Calculated properties

activated complex of the gas-phase reaction in which SiHCl₃ silylates InCl₃ to yield In(SiCl₃)Cl₂ and HCl, reaction path with 2S+1 = 1 / ωB97X-D3(BJ) / magnitude of the imaginary wavenumber: 1126 cm⁻¹ / Hirshfeld charge of the first reactant fragment: -0.05 e
the transition state of the gas-phase silylation Zn(C2H5)2 + SiH4 → Zn(C2H5)(SiH3) + C2H6, singlet path / ωB97X-D3(BJ) / magnitude of the imaginary wavenumber: 1449 cm⁻¹ / length of the extra zinc-hydrogen bond connecting the two reaction partners: 1.61 Å / bond order (Mayer) of the additional Zn···H bonding interaction between the reactants: 0.31 / Hirshfeld charge of the first reactant fragment: 0.10 e